Simulation summary

PET-OMAD-S (machine-learned potential) run on AuCu₂Se₄V (P4̄2m) finished: bulk elastic modulus = 37 GPa
PET-OMat-S (machine-learned potential) run on CrZr₅ (P4/mmm) finished: stiffness matrix element C44 = 11.86 GPa, Hill-averaged Poisson ratio = 0.406, longitudinal sound speed in the polycrystalline material = 4.107 km s⁻¹, transverse sound velocity v_t of the polycrystalline aggregate = 1.637 km s⁻¹, elastic Debye temperature θ_D = 199.4 K
HSE06 run on Al₂SeTe (C2) finished: formation energy per atom = -0.34 eV per atom
HSE06 run on Bi₆Ca₄O₁₃ (Amm2), at p = 5 GPa finished: longest O bond length in the first coordination shell = 2.449 Å, relative change in volume ΔV/V_0 = -6.674 %
r2SCAN run on Al₃AsPSb (C222) finished: average electron effective mass = 0.32 m_0
revTPSS run on H₆LuRh (R3̄m) finished: formation energy per atom = -0.28 eV per atom
PBEsol run on Fe₂InNb (Fm3̄m) finished: formation energy per atom = -0.04 eV per atom
PET-OMat-S (machine-learned potential) run on Ag2CuAl9 (P-3m1) finished: average volume per atom = 16.3 Å³ per atom
MACE-MPA-0 (machine-learned potential) run on IrPtAl2 (Pmmm) finished: formation energy per atom = -0.93 eV per atom
HSE06 run on GaIn₂P₃ (I4̄m2), at p = 4 GPa finished: computed electronic band gap = 1.96 eV
r2SCAN+D3(BJ) run on AgBS₂ (C2/c), (001) biaxial strain, ε = -3% (remark: doubtful: it relaxed to a cell whose proportions differ from the given one's by over 8%) finished: strain energy = 10.52 meV per atom, mean in-plane stress (negative in compression) = -3.123 GPa
HSE06 run on Ba2SrRe2O8 (R-3m) (remark: not the ground state) finished: computed electronic band gap = 2.06 eV
HSE06 run on SrCuAgGeS3Se (P1), at 8 GPa (remark: doubtful: this method may have relaxed the cell to another structure than the given one) finished: computed electronic band gap = 1.56 eV
SevenNet-0 (machine-learned potential) run on Co2Zn2Ge (P-3m1) (remark: without LO-TO splitting) finished: highest-frequency Γ mode without LO–TO splitting = 246 cm^-1
LDA run on C₂CaMgRh₂ (Fmmm), at the lattice parameters of CaMgRh₂N₂ finished: electronic density of states near the Fermi level (within about 0.4 eV) = 0.424 states/eV per atom
PBEsol run on Ag₂BaSi₂ (I4/mmm), at the lattice parameters of BaAg₂Ge₂ finished: minimum optical phonon frequency ω_min at the Γ point (imaginary modes negative) = 63.07 cm^-1
HSE06 run on MoSi₂Ti (Pmm2) (remark: doubtful: it includes the strain energy of another functional's geometry) finished: formation energy per atom = -0.41 eV per atom
vdW-DF2 run on Re₃Se₄Te₂ (P3̄m1) finished: magnetic moment = 0.34 μ_B/atom
PBEsol run on PtSnTe₄ (Imma) finished: formation energy per atom = -0.21 eV per atom
PBEsol run on KAuSe (Pnma) finished: transverse sound velocity v_t of the polycrystalline aggregate = 0.924 km s⁻¹, elastic Debye temperature θ_D = 96.12 K
PBEsol0 run on PbTe (P63/mmc), -0.8% uniaxial strain along [11-20] finished: computed smallest direct gap = 0.897 eV, strain energy = 0.267 meV per atom, uniaxial tensile stress (negative in compression) = -0.315 GPa; vs experiment: unstrained PbTe (rocksalt, Fm-3m): smallest direct gap = 0.32 eV (300 K, direct)
r2SCAN run on cubic F₂Sr finished: shear modulus (VRH average) = 35.61 GPa, Young's modulus E in the Hill approximation = 92.27 GPa, stiffness matrix element C11 = 127.7 GPa, stiffness matrix element C12 = 49.00 GPa, stiffness matrix element C44 = 33.30 GPa, Hill-averaged Poisson ratio = 0.296; vs experiment: shear modulus = 34.5 GPa, Young's modulus = 89 GPa, C11 = 123.5 GPa (fluorite, single crystal, 300 K, ultrasonic), C12 = 44 GPa (single crystal), C44 = 31 GPa (single crystal), Poisson's ratio = 0.29 (cubic, polycrystal, 293 K)
r2SCAN run on LiS₂Sm (R3̄m), shear strain of +2.25% between the [0001] and [112̄0] directions finished: electronic density of states near the Fermi level (within about 0.2 eV) = 0.587 states/eV per atom, Fermi velocity averaged over the Fermi surface = 0.740 10⁵ m/s, degree of spin polarisation around E_F = 100 %, highest spin magnetic moment among all atomic sites = 4.946 Bohr magnetons
MACE-MPA-0+D3(BJ) (machine-learned potential) run on Al₂O₆SnZn (P3̄m1) (remark: without LO-TO splitting) finished: highest-frequency Γ mode without LO–TO splitting = 806 cm^-1